Calculated properties

NaLa3ZnO6 (space group #167) | DFT-r2SCAN | high-frequency dielectric constant ε∞ (r2SCAN) 4.53
K2Cd(N3)4 (space group C2) | DFT-r2SCAN | high-frequency dielectric constant ε∞ (r2SCAN) 2.72